Calculated properties

Co15Fe4Mn [P4/mmm, No. 123] by PET-OMat-S (machine-learned potential) → lowest q = 0 optical phonon frequency ν_opt (minus sign if imaginary) 67.66 cm^-1
CoGaMgO4 [Imma, No. 74] by r2SCAN → direction-averaged hole mass mh (harmonic mean) 2.742 m_e, median optical transition energy 5.869 eV
CdCsFeH6Rb [P3m1, No. 156] by PET-OMat-S (machine-learned potential) → incompressibility 21 GPa
Al3Ga3Pd4 [Pc, No. 7] by r2SCAN → electronic density of states near the Fermi level (within about 0.4 eV) 0.238 states/eV per atom, ΔE relative to the P2/c configuration 5.602 meV per atom
Ca3Cu4Sr [P3m1, No. 156], +2% uniaxial strain along [1-100] by PBEsol → electronic density of states near the Fermi level (within about 0.2 eV) 0.542 states/eV per atom, ΔE vs. the undeformed cell 1.949 meV per atom, uniaxial stress (tension positive) 1.081 GPa
LiLaTi2O6 [R3] by vdW-DF-C09 → computed smallest direct gap 2.816 eV
Cd3Se4Te4Zn5 [R3m, No. 160], -1.5% uniaxial strain along [0001] by PBEsol → volume per atom 27.2 Å³ per atom
Al3Zr5 [I4/mcm, No. 140], -2.25% uniaxial strain along [001], other dimensions held by MACE-MPA-0 (machine-learned potential) → ΔE vs. the undeformed cell 5.215 meV per atom, uniaxial stress (tension positive) -3.675 GPa
Au7Cu [Cmmm, No. 65] by r2SCAN → computed band gap 0.00 eV
Ag8Ti5V [Cmmm, No. 65] by PBEsol (remark: not the ground state) → electronic density of states near the Fermi level (within about 0.4 eV) 0.723 states/eV per atom, spin polarisation near the Fermi level 14.95 %, max. atomic spin moment ms 1.953 Bohr magnetons
AlGa4N8ScY2 [Amm2, No. 38], -3% uniaxial strain along [001] by HLE16 → optical absorption threshold at 10 per micron 4.010 eV, reflectance at 589 nm 18.08 %, index of refraction n for 589 nm light 2.480, extinction coefficient at 589 nm 0.000, index of refraction n for 193 nm light 2.440, extinction coefficient at 193 nm 1.884
Al3CoRh2 [P4/mmm, No. 123] by r2SCAN → electronic density of states near the Fermi level (within about 0.2 eV) 0.230 states/eV per atom, spin polarisation near the Fermi level 42.16 %, GH 121.8 GPa, modulus of elasticity (Hill average) 304.9 GPa, stiffness matrix element C11 346.9 GPa, stiffness matrix element C12 135.5 GPa